Simulation summary

PBEsol gives As substituting for O (site 3 of 5) in monoclinic Gd2O3 (C2/m) (1 in 18) a unit cell dimension a of 14.18 angstrom, a b lattice parameter of 3.613 angstrom, a c-axis lattice parameter of 8.982 angstrom and a per-atom volume change ΔV/V0 of 5.231 %.
r²SCAN+D3(BJ) predicts that a Sc substitutional on vanadium (4-fold site) in beta-divanadium pentoxide (site fraction 1/8) has a unit cell dimension a of 6.269 angstrom, a b lattice parameter of 3.580 angstrom, a c-axis lattice parameter of 7.179 angstrom, an average distance from the dopant site to its 4 nearest neighbors of 2.009 angstrom and a per-atom volume change ΔV/V0 of 2.574 %.